Calculated properties

1. Cu2InAlO4 (space group P-3m1), (11-20) surface, 7.8 Å film: HSEsol calculated bandgap 1.50 eV
2. hexagonal AuAg3(0001) (space group No. 194), 9.4 Å film: DFT (LDA) calculated bandgap 0.00 eV
3. hcp Ge(0001), 7.5 Å film: DFT-PBEsol calculated bandgap 0.00 eV
4. cubic Cd4TeSe3 (space group No. 215): PBE0@PBE calculated bandgap 1.97 eV